pair of neutral H and Ba atoms in vacuum, state: lowest found, energy reference: free atoms by scalar-relativistic PBE0 (remark: not checked against measurements) => interaction energy (1.2 Å apart) 6.280 eV, interaction energy (1.3 Å apart) 3.708 eV, interaction energy (1.4 Å apart) 1.884 eV, interaction energy (1.5 Å apart) 0.570 eV, interaction energy (1.6 Å apart) -0.379 eV, interaction energy (1.8 Å apart) -1.538 eV
ZrHfO4 (Cmmm, no. 65), La substituting for Zr by DD-RSH-CAM (remark: a lower state may be missing; this method missed its lab check on levels) => zero phonon line (electron capture at charge 0) 5.12 eV, relaxation energy (electron capture at charge 0) 1.62 eV, mean phonon energy (electron capture at charge 0) 47 meV, lower bound on the Huang Rhys factor (electron capture at charge 0) 34.2, classical barrier to nonradiative capture (electron capture at charge 0) 1.89 eV, emission peak if radiative (electron capture at charge 0) 3.50 eV